DFT results

Within DFT (r2SCAN), InAl2Nb6C3 [Cm, monoclinic] is found to have a mean distance from In to its 12 nearest neighbours of 3.030 Å and a mean distance from Al to its 12 nearest neighbours of 3.023 Å.
Within DFT (PBEsol), Pt3Pd3Ag3InGa2 [Cmm2] is found to have a mean distance from In to its 12 nearest neighbours of 2.764 Å.
Within DFT (r2SCAN), Ni2Sc4In3Mg [Amm2, orthorhombic] is found to have a mean distance from In to its 12 nearest neighbours of 3.191 Å.
Within DFT (PBEsol), GaIn2Ag3Pd3Pt3 [Cmm2, orthorhombic] is found to have a mean distance from In to its 12 nearest neighbours of 2.808 Å.